First-principles data

PBE+D3 run on Ga2AlAs3 in Imm2, (010) surface, 12.2 Å film (remark: doubtful: it includes the strain energy of another functional's geometry) finished: specific surface energy = 0.73 J/m2